* WPd2NiGe2 (No. 115), at 12 GPa: rSCAN density of states within about 0.2 eV of the Fermi level 0.935 states/eV per atom
* calcium metaantimonate (No. 123): EV93 calculated smallest direct gap 1.259 eV
* antimony trioxide (No. 186), at 12 GPa: r²SCAN hole mass (harmonic mean over directions) 0.821 m_e
* FeAl5Cd (Ama2): PET-OMat-S (machine-learned potential) volume 16.1 Å³/atom
* SnZr2Se3Te2S (No. 8): HSE06+D3(BJ) density of states within about 0.2 eV of the Fermi level 0.151 states/eV per atom
* Ag3P11 (No. 8): HSE calculated smallest direct gap 1.896 eV
* AgCuIn2S4 (No. 121): N12 volume 22.3 Å³/atom
* Pt2Ni9Ge (I4/mmm), I4/mmm order with 56% unlike pairs: GGA-PBEsol volume 11.4 Å³/atom
* Sr3HfSnO7 (No. 107), on the lattice of Ca3HfSnO7: HSE calculated band gap 5.35 eV
* lead iodide, atomically thin sheet, -0.5% biaxial strain in its plane: PET-OMat-S (machine-learned potential) energy relative to the unstrained cell 0.176 meV/atom, mean in-plane stress, positive in tension -0.090 N/m
* MgAg2SnS4 (No. 111): PET-OMAD-S (machine-learned potential) formation energy -0.54 eV/atom
* Zr3W3C5 (No. 8), +1% biaxial strain in the (001) plane: LAK density of states within about 0.4 eV of the Fermi level 0.361 states/eV per atom